First-principles data

When Y2GeAs (space group #63) is calculated with DFT (r2SCAN), the elastic shear modulus is 52 GPa and the Young's modulus is 128 GPa.
We ran DFT (r2SCAN) on YAlSi (space group #63) and found that its elastic shear modulus is 69 GPa and its Young's modulus is 166 GPa.
When Co9Si4B2 (space group #121) is calculated with DFT (r2SCAN), the elastic shear modulus is 121 GPa and the Young's modulus is 311 GPa.
We ran r2SCAN+rVV10 on ZrSe2Cl2 (space group #12) and found that its elastic shear modulus is 16 GPa and its Young's modulus is 40 GPa.
We ran r2SCAN+rVV10 on Cu2ZnSiSe4 (space group I-4) and found that its elastic shear modulus is 31.6 GPa and its Young's modulus is 83 GPa.
We ran r2SCAN+rVV10 on Sc2GeSe (space group #166) and found that its elastic shear modulus is 52 GPa and its Young's modulus is 128 GPa.
We ran DFT (r2SCAN) on Nb2S (space group #12) and found that its elastic shear modulus is 61 GPa and its Young's modulus is 161 GPa.
When Sr2HCl2F (space group #129) is calculated with DFT (r2SCAN), the elastic shear modulus is 27 GPa and the Young's modulus is 68 GPa.
We ran DFT (r2SCAN) on BaGdSb (space group P4/nmm) and found that its elastic shear modulus is 19.4 GPa and its Young's modulus is 50 GPa.
When low-temperature Mn4Al11 is calculated with DFT (r2SCAN), the elastic shear modulus is 79 GPa and the Young's modulus is 185 GPa.
We ran r2SCAN+U on Rb2NiO2 (space group I4/mmm) and found that its elastic shear modulus is 13 GPa and its Young's modulus is 34 GPa.
We ran DFT (r2SCAN) on SrCo2Ge2 (space group #139) and found that its elastic shear modulus is 53 GPa and its Young's modulus is 127 GPa.